## BaSn2Te3 in P-3m1, P-3m1 order with 33% unlike pairs
r2SCAN0 results
calculated band gap E_g: 1.92 eV

## monoclinic Hf2Pd3Au4 in C2/m, monoclinic, +1.6% uniaxial strain along [010]
HSE06 results
calculated band gap E_g: 0.00 eV

## triclinic C28H18N6 in P-1, triclinic
HSE06+D3(BJ) results
calculated band gap E_g: 0.46 eV

## triclinic Cd2Mn2SSe3 in P1, triclinic, -1.2% uniaxial strain along [001]
r²SCAN results
calculated band gap E_g: 1.77 eV

## stannite Cu2CdSnTe4, +3% uniaxial strain along [100], other dimensions held
SOGGA results
calculated band gap E_g: 0.00 eV

## FeRh4ZnCd2 in P4/mmm
rVV10 results
remark: not the ground state
calculated band gap E_g: 0.00 eV

## rhombohedral Li2PdBr6 in R-3, rhombohedral
HSE06+D3(BJ) results
calculated band gap E_g: 1.91 eV

## orthorhombic GaAlPAs in Pmm2, orthorhombic, -3% biaxial strain in the (001) plane
LMBJ results
calculated band gap E_g: 1.65 eV

## tetragonal TiAu4 in I4/m, tetragonal, +3% uniaxial strain along [110]
AM05 results
calculated band gap E_g: 0.00 eV

## YGe2 in I41/amd, +2% biaxial strain in the (001) plane, other dimensions held
PBEsol results
calculated band gap E_g: 0.00 eV
lab value: unstrained YGe2 (Cc (tetragonal), I41/amd): band gap = 0 eV (a metal, no gap)

## rhombohedral NaScS2 in R-3m, rhombohedral, -3% uniaxial strain along [11-20]
DD-r2SCANH results
calculated band gap E_g: 2.80 eV

## trigonal W2CrSe4Te2 in P3m1, trigonal, at 2 GPa
HSE06 results
calculated band gap E_g: 1.18 eV

## monoclinic Mg4WTe3O16 in C2, monoclinic, -2% biaxial strain in the (001) plane
RS-DDH results
calculated band gap E_g: 5.09 eV

## Cs3NbO4 in I-42m, on the lattice of Rb3NbO4
HSE06 results
calculated band gap E_g: 4.91 eV

## rhombohedral Pb3Hg2Se2Te3 in R3m, rhombohedral
HSE06 results
calculated band gap E_g: 0.29 eV

## CaFeIrGe2 in I-4m2, +1.5% biaxial strain in the (100) plane, other dimensions held
HSE06 results
calculated band gap E_g: 0.00 eV

## trigonal CsLiHg4Bi2 in P3m1, trigonal
HSEsol results
calculated band gap E_g: 0.00 eV

## trigonal Li3LaAs2 in P-3m1, trigonal
GW (G0W0@HSE06) results
calculated band gap E_g: 0.97 eV

## tetragonal Fe6PtPdNi2 in P4mm, tetragonal
HSE06 results
calculated band gap E_g: 0.00 eV

## orthorhombic TiCoSi in Pnma, orthorhombic, at 2 GPa
PBEsol results
calculated band gap E_g: 0.00 eV

## tetragonal SiGe7 in P-4m2, tetragonal, -1.5% uniaxial strain along [001]
LDA results
calculated band gap E_g: 0.17 eV

## tetragonal Sr2IrPt3In4 in P-4m2, tetragonal, at 1.5 GPa
HSE06 results
calculated band gap E_g: 0.00 eV

## tetragonal MnInGe in I4mm, tetragonal, on the lattice of MnAlGe
PBEsol+DMFT results
calculated band gap E_g: 0.00 eV

## trigonal Cd6S2SeTe3 in P3m1, trigonal
evGW0@r2SCAN results
calculated band gap E_g: 1.08 eV